First-principles data

r2SCAN run on hexagonal Ta-Mo-Mn compound TaMoMn4 [P6_3mc] finished: density = 9.81 g/cc, E_compound − E_competing phases = 61 meV atom⁻¹, cohesive energy of the solid = 4.43 eV per atom, total DOS at the Fermi energy = 0.68 per eV per atom
r2SCAN run on hexagonal GaGe3N5 [P-6] finished: density = 5.24 g/cc, E_compound − E_competing phases = 175 meV atom⁻¹, cohesive energy of the solid = 4.37 eV per atom
r2SCAN run on monoclinic tantalum rhodium germanide TaRh3Ge3 [Pm] finished: density = 10.82 g/cc, E_compound − E_competing phases = 126 meV atom⁻¹, cohesive energy of the solid = 5.59 eV per atom, total DOS at the Fermi energy = 0.50 per eV per atom
r2SCAN run on trigonal tin carbide Sn5C [P-3m1] finished: density = 5.15 g/cc, E_compound − E_competing phases = 58 meV atom⁻¹, cohesive energy of the solid = 3.93 eV per atom, total DOS at the Fermi energy = 0.07 per eV per atom
r²SCAN+U run on orthorhombic barium cobalt fluoride BaCoF4 [Cmc2_1] finished: density = 5.04 g/cc, E_compound − E_competing phases = 2 meV atom⁻¹; vs experimental value: density 4.98 g/cm³ (single crystal)
r²SCAN+U run on Cu2ZrGeO6 [C2/m] finished: density = 5.16 g/cc, E_compound − E_competing phases = 40 meV atom⁻¹
r2SCAN run on trigonal indium titanium tungsten nitride InTiWN2 [P3m1], spin polarization neglected finished: density = 9.79 g/cc, cohesive energy of the solid = 5.76 eV per atom, total DOS at the Fermi energy = 0.323 per eV per atom
r²SCAN+rVV10 run on ErZrSbO5 [P4mm] finished: density = 5.80 g/cc, E_compound − E_competing phases = 351 meV atom⁻¹
r2SCAN run on B20 nickel monosilicide [P2_13] finished: density = 6.49 g/cc, E_compound − E_competing phases = 108 meV atom⁻¹, cohesive energy of the solid = 5.01 eV per atom, total DOS at the Fermi energy = 0.31 per eV per atom; vs experimental value: NiSi (B31 (MnP type), Pnma): density 5.86 g/cm³
r2SCAN run on Zr4N5 [Cmcm] finished: density = 6.53 g/cc, cohesive energy of the solid = 7.04 eV per atom, total DOS at the Fermi energy = 0.109 per eV per atom
r²SCAN+rVV10 run on AuIrO4 [P21/c] finished: density = 11.53 g/cc, E_compound − E_competing phases = 44 meV atom⁻¹, cohesive energy of the solid = 4.33 eV per atom, total DOS at the Fermi energy = 0.32 per eV per atom
r²SCAN+rVV10 run on Mg4Te3S [Amm2] finished: density = 3.38 g/cc, E_compound − E_competing phases = 84 meV atom⁻¹, cohesive energy of the solid = 3.33 eV per atom
r2SCAN run on LaYIn4 [Imm2] finished: density = 7.02 g/cc, E_compound − E_competing phases = 25 meV atom⁻¹, cohesive energy of the solid = 3.55 eV per atom, total DOS at the Fermi energy = 0.54 per eV per atom
r2SCAN run on monoclinic strontium magnesium indium nitride Sr2MgIn2N4 [P2_1/c] finished: density = 5.47 g/cc, E_compound − E_competing phases = 65 meV atom⁻¹, cohesive energy of the solid = 3.81 eV per atom
r²SCAN+rVV10 run on orthorhombic Y4Zr4O5N4I6 [Immm] finished: density = 5.19 g/cc, E_compound − E_competing phases = 32 meV atom⁻¹, cohesive energy of the solid = 6.16 eV per atom
r²SCAN+rVV10 run on orthorhombic niobium nickel arsenide NbNiAs2 [Pnma], spin polarization neglected finished: density = 7.77 g/cc, cohesive energy of the solid = 4.85 eV per atom, total DOS at the Fermi energy = 0.374 per eV per atom
r²SCAN+rVV10 run on rhombohedral Li2Y2Ge2Mo9O24 [R3m] finished: density = 5.56 g/cc, cohesive energy of the solid = 5.98 eV per atom
r²SCAN+rVV10 run on orthorhombic lanthanum cobalt titanium sulfide La2CoTiS5 [Cmc2_1] finished: density = 4.97 g/cc, E_compound − E_competing phases = 22 meV atom⁻¹, cohesive energy of the solid = 5.67 eV per atom
r2SCAN run on orthorhombic strontium niobium tungsten oxide SrNbWO6 [P2_12_12_1] finished: density = 6.47 g/cc, E_compound − E_competing phases = 40 meV atom⁻¹, cohesive energy of the solid = 6.53 eV per atom, total DOS at the Fermi energy = 0.20 per eV per atom
r²SCAN+rVV10 run on orthorhombic niobium cobalt cadmium phosphide NbCo2CdP3 [Amm2] finished: density = 6.79 g/cc, E_compound − E_competing phases = 206 meV atom⁻¹, cohesive energy of the solid = 4.52 eV per atom, total DOS at the Fermi energy = 0.50 per eV per atom
r²SCAN+rVV10 run on trigonal magnesium rhodium antimonide Mg3Rh2Sb4 [P-3m1] finished: density = 6.43 g/cc, E_compound − E_competing phases = 31 meV atom⁻¹, cohesive energy of the solid = 3.65 eV per atom, total DOS at the Fermi energy = 0.27 per eV per atom
r2SCAN run on rhombohedral scandium gallium oxide Sc2GaO4 [R3m] finished: density = 3.97 g/cc, E_compound − E_competing phases = 140 meV atom⁻¹, cohesive energy of the solid = 6.30 eV per atom
r²SCAN+rVV10 run on ZnBe2Se3 [Pna21] finished: density = 4.74 g/cc, E_compound − E_competing phases = 16 meV atom⁻¹, cohesive energy of the solid = 3.82 eV per atom
r2SCAN run on Y2Mn3Ni [R-3m], no spin finished: density = 7.25 g/cc, cohesive energy of the solid = 3.47 eV per atom, total DOS at the Fermi energy = 1.132 per eV per atom